Simulation summary

- L21 TiFe₂Sn: GGA-PBEsol electronic DOS in a window of about ±0.4 eV centered on the Fermi energy 0.407 states/eV per atom
- Ca-In compound CaIn [I4/mmm], (100) facet, 10.9 Å thick film: GGA-PBEsol electronic DOS in a window of about ±0.2 eV centered on the Fermi energy 0.640 states/eV per atom
- niobium(IV) sulfide, neutral sulfur vacancy (VS) in a sheet, 36-atom supercell, S-rich conditions: PET-OMat-S (machine-learned potential) ΔEf 2.03 eV
- nickel monosilicide [Pmmn], neutral silicon vacancy (VSi), 32-atom supercell, Ni-rich conditions: GGA-PBEsol ΔEf 0.39 eV
- MoFe2B4 [Immm]: WC electronic DOS in a window of about ±0.2 eV centered on the Fermi energy 0.517 states/eV per atom, spin polarisation of the electronic states near the Fermi level -64.79 %, maximum local spin moment 0.777 μB
- tetragonal sodium tetrahydridoborate [P4₂/nmc], neutral hydrogen vacancy (VH), 24 atoms per supercell: GGA-PBEsol cell spin magnetic moment 1 μB, maximum local spin moment 0.093 μB
- molybdenum, (110) facet, 6.6 Å thick film: GGA-PBE (remark: doubtful: it includes the strain energy of another functional's geometry) γ_surf 3.03 J m⁻² [experimental value: Mo (Im-3m): mean surface energy 1.96 J/m² (at melting point)]
- aluminum orthotantalate [I4̄m2], (100) facet, 7.6 Å thick film: LDA EA 4.18 eV